{"compound": "the aqueous cleavage of the Zr-N bond of Zr(OH)3-NH2 (a cluster model of the oxidised surface of a nitride of Zr) by H3PO4", "system": "3 further explicit waters, etchant at 1 mol/L, a second alternative to the lowest path found, a path on which the metal first binds the new group", "method": "ωB97M-V/SMD//B3LYP-D4", "remark": "this method missed its lab check; rough, as a constrained structure stands in for a saddle; the metal has fewer neighbors than in many solids, so may react far more easily than its film; the metal may hold too few waters; ωB97M-V's barriers on metals are below measured ones", "maximum Gibbs energy rise from the reactants or any minimum to a later transition state at 25 °C [kJ mol⁻¹]": 72.1}
{"compound": "the aqueous oxidation of the Si-Ge bond of Si(OSiH3)(GeH3)2-GeH3 (a cluster model of SiGe under its native oxide) by H2O2", "system": "3 further explicit waters, etchant at 1 mol/L, multistep oxidation", "method": "ωB97M-V/SMD//B3LYP-D4", "remark": "this method missed its lab check; ωB97M-V's barriers for Ge and SiGe are far above those from measured etch rates", "maximum Gibbs energy rise from the reactants or any minimum to a later transition state at 25 °C [kJ mol⁻¹]": 103.6, "common logarithm of the transition-state theory (TST) rate per bond per second in 1 molar etchant at 25 °C": -5.3, "log_10 of the second-order transition-state theory rate constant per bond in M⁻¹ s⁻¹ (25 °C, dilute limit)": -5.3}
{"compound": "breaking of the Ge-O bond in a cluster model of GeO₂, GeF₃-OGe(OH)₃, on reaction with HF₂⁻ in the aqueous phase", "system": "3 additional explicit water molecules, 1 M etchant, associative pathway, not the lowest path found", "method": "ωB97M-V/C-PCM//B3LYP-D4", "remark": "this method missed its lab check; rough, as a constrained structure stands in for a saddle", "maximum Gibbs energy rise from the reactants or any minimum to a later transition state at 25 °C [kJ mol⁻¹]": 45.8}
{"compound": "splitting of SiH₃-H at the Si-H bond by F⁻ under aqueous conditions", "system": "3 added explicit waters, c(etchant) = 1 mol/L, along the associative path", "method": "ωB97M-V/SMD//B3LYP-D4", "remark": "this method missed its lab check", "maximum Gibbs energy rise from the reactants or any minimum to a later transition state at 25 °C [kJ mol⁻¹]": 108.2, "common logarithm of the transition-state theory (TST) rate per bond per second in 1 molar etchant at 25 °C": -6.2, "log_10 of the second-order transition-state theory rate constant per bond in M⁻¹ s⁻¹ (25 °C, dilute limit)": -6.2}
{"compound": "splitting of the germanium–hydrogen bond of GeH(SiH₃)(OH)–H (a cluster mimicking SiGe) by HF dissolved in water", "system": "3 additional explicit H₂O, etchant at 1 mol L⁻¹, alternative pathway (direct, no adduct) rather than the lowest found", "method": "PBE0-D3(BJ)/SMD//B3LYP-D4", "remark": "this method missed its lab check; ωB97M-V's barriers for Ge and SiGe are far above those from measured etch rates", "maximum Gibbs energy rise from the reactants or any minimum to a later transition state at 25 °C [kJ mol⁻¹]": 120.1}
{"compound": "aqueous cleavage of the Ge-F bond of [GeF5-F]²⁻ by water", "system": "3 further explicit waters, in pure water, dissociative path", "method": "r2SCAN-D4/SMD//B3LYP-D4", "remark": "this method missed its lab check; continuum solvation is poor at so high a charge", "maximum Gibbs energy rise from the reactants or any minimum to a later transition state at 25 °C [kJ mol⁻¹]": 85.3, "log₁₀(k_TST/s⁻¹) per bond (pure H₂O, 25 °C)": -2.1}
{"compound": "wet-etch step in which aqueous NH₂OH, reacting through its O, breaks the Sn-O bond of Sn(OH)₃-OSn(OH)₃ (cluster model for SnO₂)", "system": "pathway with the entering group first bound to the metal, at 1 M etchant with 3 more explicit waters", "method": "r2SCAN-D4/SMD//B3LYP-D4", "remark": "this method missed its lab check; the metal has fewer neighbors than in many solids, so may react far more easily than its film; the metal may hold too few waters; ωB97M-V's barriers on metals are below measured ones; forms with a further bridge, which can be much lower, were left out", "maximum Gibbs energy rise from the reactants or any minimum to a later transition state at 25 °C [kJ mol⁻¹]": 50.2, "common logarithm of the transition-state theory (TST) rate per bond per second in 1 molar etchant at 25 °C": 4.0}
{"compound": "aqueous Si-N bond-breaking etch reaction between two HF molecules and the Si(NHSiH₃)₂F-NHSiH₃ cluster model of SiN_x", "system": "reactants plus 3 explicit H2O, preformed etchant complex conc. 1 M, associative mechanism, alt. to lowest path found", "method": "ωB97M-V/SMD//B3LYP-D4", "remark": "this method missed its lab check; ωB97M-V's Si-N barriers are far below those from measured etch rates", "maximum Gibbs energy rise from the reactants or any minimum to a later transition state at 25 °C [kJ mol⁻¹]": 47.5}
{"compound": "the aqueous cleavage of the Si-N bond of Si(NH2)2F-NHSiH3 (a cluster model of silicon nitride) by HF2⁻", "system": "1 further explicit water, etchant at 1 mol/L, an alternative to the lowest path found, associative path", "method": "LC-ωPBE-D3(BJ)/SMD//B3LYP-D4", "remark": "this method missed its lab check; with so few waters the separated reactants lie too high, so the etchant seems too reactive; ωB97M-V's Si-N barriers are far below those from measured etch rates", "maximum Gibbs energy rise from the reactants or any minimum to a later transition state at 25 °C [kJ mol⁻¹]": 50.1}
{"compound": "P-O cleavage in PO(OH)₂-OSi(OH)₃ (cluster model of PSG, etchant: H₃PO₄, solvent: water)", "system": "microsolvated by 3 additional H2O, c(etchant) = 1 mol/L, direct path without an adduct", "method": "LC-ωPBE-D3(BJ)/SMD//B3LYP-D4", "remark": "this method missed its lab check", "maximum Gibbs energy rise from the reactants or any minimum to a later transition state at 25 °C [kJ mol⁻¹]": 159.3, "common logarithm of the transition-state theory (TST) rate per bond per second in 1 molar etchant at 25 °C": -15.1}
{"compound": "aqueous cleavage of the Si-O bond of Si(CH2SiH3)(OH)2-OSiH3 (a cluster model of a low-k film or a silane's monolayer) by acid hydrolysis with H3O⁺", "system": "3 added explicit waters, c(etchant) = 1 mol/L, along the associative path", "method": "PBE0-D3(BJ)/SMD//B3LYP-D4", "remark": "this method missed its lab check; probably too high, as the hydronium must stay beside the bond", "maximum Gibbs energy rise from the reactants or any minimum to a later transition state at 25 °C [kJ mol⁻¹]": 100.2, "common logarithm of the transition-state theory (TST) rate per bond per second in 1 molar etchant at 25 °C": -4.8}
{"compound": "the aqueous oxidation of the Si-Ge bond of SiH(GeH3)(OH)-GeH3 (a cluster model of SiGe) by H2O2", "system": "3 further explicit waters, etchant at 1 mol/L, multistep oxidation", "method": "LC-ωPBE-D3(BJ)/SMD//B3LYP-D4", "remark": "this method missed its lab check; ωB97M-V's barriers for Ge and SiGe are far above those from measured etch rates", "maximum Gibbs energy rise from the reactants or any minimum to a later transition state at 25 °C [kJ mol⁻¹]": 109.6, "common logarithm of the transition-state theory (TST) rate per bond per second in 1 molar etchant at 25 °C": -6.4}
{"compound": "scission by HF(aq) with H₃PO₄(aq) of the Si–N bond in the Si(NHSiH₃)₂(OH)-NHSiH₃ cluster model of SiN_x", "system": "3 further explicit waters, etchant at 1 mol/L, its parts already together, a second alternative to the lowest path found, associative path", "method": "r2SCAN-D4/SMD//B3LYP-D4", "remark": "this method missed its lab check; ωB97M-V's Si-N barriers are far below those from measured etch rates", "maximum Gibbs energy rise from the reactants or any minimum to a later transition state at 25 °C [kJ mol⁻¹]": 42.7}
{"compound": "aqueous-phase Si–H bond breaking induced by HF₂⁻ in the Si(GeH₃)₂F–H cluster representing SiGe", "system": "3 additional explicit water molecules, 1 M etchant, associative pathway, not the lowest path found", "method": "ωB97M-V/SMD//B3LYP-D4", "remark": "this method missed its lab check; rough, as a constrained structure stands in for a saddle", "maximum Gibbs energy rise from the reactants or any minimum to a later transition state at 25 °C [kJ mol⁻¹]": 61.3}
{"compound": "the aqueous cleavage of the Si-Ge bond of SiHF2-GeH3 (a cluster model of SiGe) by water", "system": "3 further explicit waters, in pure water, associative path", "method": "LC-ωPBE-D3(BJ)/SMD//B3LYP-D4", "remark": "this method missed its lab check; ωB97M-V's barriers for Ge and SiGe are far above those from measured etch rates", "maximum Gibbs energy rise from the reactants or any minimum to a later transition state at 25 °C [kJ mol⁻¹]": 82.1, "log₁₀(k_TST/s⁻¹) per bond (pure H₂O, 25 °C)": -1.6}
{"compound": "the aqueous cleavage of the Si-N bond of Si(NHSiH3)F2-NHSiH3 (a cluster model of silicon nitride) by HF2⁻", "system": "3 further explicit waters, etchant at 1 mol/L, an alternative to the lowest path found, associative path", "method": "r2SCAN-D4/SMD//B3LYP-D4", "remark": "this method missed its lab check; ωB97M-V's Si-N barriers are far below those from measured etch rates", "maximum Gibbs energy rise from the reactants or any minimum to a later transition state at 25 °C [kJ mol⁻¹]": 29.2}
{"compound": "H₃O⁺-promoted hydrolysis of the Si–N bond of the Si3N4 model cluster SiF₃-NH₂ in water", "system": "3 additional explicit water molecules, 1 M etchant, associative pathway, not the lowest path found", "method": "PBE0-D3(BJ)/SMD//B3LYP-D4", "remark": "this method missed its lab check; rough, as a constrained structure stands in for a saddle; a structure keeps a stray imaginary mode; probably too high, as the hydronium must stay beside the bond; ωB97M-V's Si-N barriers are far below those from measured etch rates", "maximum Gibbs energy rise from the reactants or any minimum to a later transition state at 25 °C [kJ mol⁻¹]": 54.5}
{"compound": "oxidation of the Ge-Sn bond in the GeSn cluster model GeF₃-SnH₃ by aqueous peracetic acid", "system": "reactants plus 3 explicit H2O, etchant conc. 1 M, multistep oxidative route", "method": "ωB97M-V/C-PCM//B3LYP-D4", "remark": "this method missed its lab check", "Gibbs free energy of activation ΔG‡ at 25 °C for the greatest climb from the reactants or any previously reached minimum (whether or not on the path) [kJ mol⁻¹]": 72.3, "common logarithm of the transition-state theory (TST) rate per bond per second in 1 molar etchant at 25 °C": 0.1}
{"compound": "F⁻-mediated splitting of Ga(OH)₂(H₂O)-OGa(OH)₂(H₂O) (Ga₂O₃ model cluster) at its Ga–O bond under aqueous conditions", "system": "pathway with the entering group first bound to the metal, at 1 M etchant with 3 more explicit waters", "method": "ωB97M-V/SMD//B3LYP-D4", "remark": "this method missed its lab check; the metal has fewer neighbors than in many solids, so may react far more easily than its film; the metal may hold too few waters; ωB97M-V's barriers on metals are below measured ones; forms with a further bridge, which can be much lower, were left out", "maximum Gibbs energy rise from the reactants or any minimum to a later transition state at 25 °C [kJ mol⁻¹]": 28.6, "common logarithm of the transition-state theory (TST) rate per bond per second in 1 molar etchant at 25 °C": 7.8}
{"compound": "breaking of the Si–N linkage by the OH⁻ ion in water for hydrogen-rich nitride or polysilazane modeled as the SiH₃-NHSiH₃ cluster", "system": "3 additional explicit water molecules, 1 M etchant, associative pathway, not the lowest path found", "method": "LC-ωPBE-D3(BJ)/SMD//B3LYP-D4", "remark": "this method missed its lab check; the vibrations don't confirm a saddle; ωB97M-V's Si-N barriers are far below those from measured etch rates", "maximum Gibbs energy rise from the reactants or any minimum to a later transition state at 25 °C [kJ mol⁻¹]": 51.6}
{"compound": "the aqueous cleavage of the Si-N bond of Si(NH2)3-NHSiH3 (a cluster model of silicon nitride) by HCl", "system": "3 further explicit waters, etchant at 1 mol/L, its parts already together, an alternative to the lowest path found, direct path with no adduct", "method": "r2SCAN-D4/SMD//B3LYP-D4", "remark": "this method missed its lab check; ωB97M-V's Si-N barriers are far below those from measured etch rates", "maximum Gibbs energy rise from the reactants or any minimum to a later transition state at 25 °C [kJ mol⁻¹]": 141.6}
{"compound": "acid hydrolysis of the Si–O bond in the SiO₂ cluster model SiF₃-OSi(OH)₂F by aqueous H₃O⁺", "system": "3 added explicit waters, c(etchant) = 1 mol/L, along the associative path", "method": "ωB97M-V/SMD//B3LYP-D4", "remark": "this method missed its lab check; probably too high, as the hydronium must stay beside the bond", "maximum Gibbs energy rise from the reactants or any minimum to a later transition state at 25 °C [kJ mol⁻¹]": 67.1, "common logarithm of the transition-state theory (TST) rate per bond per second in 1 molar etchant at 25 °C": 1.0, "log_10 of the second-order transition-state theory rate constant per bond in M⁻¹ s⁻¹ (25 °C, dilute limit)": 1.0}
{"compound": "H₃PO₄-mediated Si–O bond scission in the SiO₂ model cluster Si(OH)₂F-OSiH₃ in water", "system": "3 added explicit waters, c(etchant) = 1 mol/L, along the associative path", "method": "ωB97M-V/C-PCM//B3LYP-D4", "remark": "this method missed its lab check", "maximum Gibbs energy rise from the reactants or any minimum to a later transition state at 25 °C [kJ mol⁻¹]": 73.3, "common logarithm of the transition-state theory (TST) rate per bond per second in 1 molar etchant at 25 °C": 0.0}
{"compound": "oxidation of the Si–Ge bond in Si(GeH₃)(OH)₂-GeH₃ (a cluster model of SiGe) by aqueous H₂O₂ in the presence of HF", "system": "nonconcerted oxidation, 3 additional explicit H₂O, 1 M preformed etchant complex", "method": "ωB97M-V/SMD//B3LYP-D4", "remark": "this method missed its lab check; ωB97M-V's barriers for Ge and SiGe are far above those from measured etch rates", "maximum Gibbs energy rise from the reactants or any minimum to a later transition state at 25 °C [kJ mol⁻¹]": 92.1, "log10(k_Eyring/s⁻¹) per bond at 25 °C with 1 mol/L pre-associated etchant": -3.3}